DFT results

formula	space group	theory	lowest optical phonon at the zone centre (negative if imaginary) [cm⁻¹]
ZrNbC	P2/m, monoclinic	PET-OMat-S (machine-learned potential)	160.5